Calculated properties

Al1 In1 P1 Sb1 (R3m, No. 160) / WC / calculated energy gap: 0.0 eV